Calculated properties

orthorhombic Cu3GeS4 (space group No. 31) / r²SCAN / N_3d(E_F) of Cu in states/(eV·Cu atom) 0.63 / N_4s(E_F) of Ge in states/(eV·Ge atom) 0.006 / N_4p(E_F) of Ge in states/(eV·Ge atom) 0.056 / N_3p(E_F) of S in states/(eV·S atom) 0.50
monoclinic Mg2BaSi2 (space group No. 11) / r²SCAN / Bader volume averaged over Ba sites 27.8 Å3 / Bader volume averaged over Mg sites 7.6 Å3 / Bader volume averaged over Si sites 39.1 Å3
CaLa2Ta2N6 (space group I4/mmm) / r²SCAN / ΔH_f -1.5 eV atom⁻¹
NbAsO4 (space group P-1) / r2SCAN with spin–orbit coupling / VB spin splitting 0.00 meV / spin-splitting coefficient α_VB 0.00 eV Å / magnitude of the conduction-band spin splitting 0.00 meV / CB spin-splitting coefficient α 0.00 eV Å
quaternary Heusler GaCoFeCr (space group No. 216) / r²SCAN / first-neighbor distance r(Cr–Co) 2.50 Å / first-neighbor distance r(Cr–Fe) 2.50 Å / first-neighbor distance r(Fe–Ga) 2.50 Å
monoclinic HfMgY2O6 (space group No. 14) / r²SCAN / V_zz(Y) -9.04 ×10²¹ V/m² / quadrupole asymmetry parameter for yttrium 0.79 / V_zz(Mg) 0.84 ×10²¹ V/m² / quadrupole asymmetry parameter for magnesium 0.19 / magnitude of e²qQ/h at the Mg site 4.04 MHz / highest zero-field quadrupole resonance frequency of the Mg nuclei 1.20 MHz
monoclinic PuRb2Br4Cl2 (space group No. 12) / r2SCAN+rVV10 shifted to the HSE06 gap / calculated absorption onset relative to the band gap 0.03 eV / direct absorption edge (α = 10 μm⁻¹) 3.28 eV / linear absorption coefficient (direct transitions, 589 nm) 0.00 per μm / ideal solar cell efficiency for a 0.5 μm thick absorber with direct absorption only 10.4 %
trigonal NiPo2 (space group No. 164) / r2SCAN+rVV10 / Bader volume averaged over Ni sites 13.8 Å3 / Bader volume averaged over Po sites 30.9 Å3